## LaYAg2 in Fm-3m, no. 225, (110) surface, d_slab = 10.4 Å
DFT-PBEsol results
N(E) within ~0.2 eV of EF: 1.024 states/eV per atom

## CuHgInTe3 in Cm, (010) surface, 11.1 Å film
MGGAC results
computed lowest direct bandgap: 1.288 eV